## ordered SnS₁.₂Se₀.₈ (space group C2/m, no. 12), isolated sheet, 1L
HSE06+D3 results
electron affinity: 4.9 eV

## AlGa₆N₃P₄ (space group R3m, no. 160), neutral vacancy on the P sublattice (site 1 of 4), 42-atom simulation cell
r²SCAN results
mean outward shift of the defect site's first shell of neighbours: -0.189 Å
largest shift of a host atom: 0.323 Å

## AlNiRuNb (space group I4̄m2, no. 119), Co-for-Ru substitution, 1/8 substitution
DFT-LDA results
density of states within about 0.4 eV of the Fermi level: 0.728 states/eV per atom
net spin moment of the cell: 0.001 μB
largest spin moment on one atom: 0.001 μB

## TaLaBa₂O₆ (space group R3̄, no. 148)
HSE results
calculated widest gap near the Fermi level: 5.076 eV
calculated gap between filled and empty levels: 5.076 eV

## CrK₂OF₅ (space group C2/c, no. 15), neutral vacancy on the K sublattice, relative to the pure elements, supercell of 36 atoms
r²SCAN+rVV10 results
remark: doubtful: it includes the strain energy of another functional's geometry
defect formation energy: 6.2 eV

## Sn₂TiS₆ (space group P3̄1m, no. 162)
LAK results
remark: doubtful: it includes the strain energy of another functional's geometry
energy of mixing from SnS2 and TiS2 in the P-3m1 structure: 62.75 meV/atom

## In₂ZnBa₄ (space group I4/mmm, no. 139), Ga-for-Zn substitution, 1/4 substitution
GGA-PBEsol results
density of states within about 0.4 eV of the Fermi level: 0.904 states/eV per atom

## Al₂La₈Ge (space group C2/m, no. 12)
HSE results
calculated band gap: 0.0 eV

## HgKRbTe (space group F4̄3m, no. 216), Ba-for-K substitution, 1/8 substitution
DFT-LDA results
remark: doubtful
net spin moment of the cell: 0.000 μB
largest spin moment on one atom: 0.000 μB

## BaSbAsO₆(112̄0) (space group P312, no. 149), film thickness 5.1 Å
GGA-PBEsol results
electron affinity: 4.5 eV

## CuAuCaGe₂ (space group I4̄m2, no. 119), neutral vacancy on the Au sublattice, 25-atom simulation cell
r²SCAN results
mean outward shift of the defect site's first shell of neighbours: -0.221 Å
largest shift of a host atom: 0.223 Å

## HgZn4STe4 (space group Imm2)
GGA-PBEsol results
bulk modulus: 52 GPa

## BiLa₄As₂Se (space group P2/m, no. 10), neutral vacancy on the As sublattice (site 1 of 2), 32-atom simulation cell
r²SCAN results
density of states within about 0.4 eV of the Fermi level: 0.415 states/eV per atom

## AlGa₃Pt₄La₂ (space group P4̄m2, no. 115), neutral vacancy on the Pt sublattice (site 2 of 3), relative to the pure elements, supercell of 30 atoms
HSE results
remark: doubtful: it includes the strain energy of another functional's geometry
defect formation energy: 1.7 eV

## SrLi₄As₂(112̄0) (space group R3̄m, no. 166), film thickness 10.9 Å
HISS results
electron affinity: 2.6 eV

## Zn₄YSr₃ (space group P4/mmm, no. 123)
HISS results
density of states within about 0.2 eV of the Fermi level: 0.592 states/eV per atom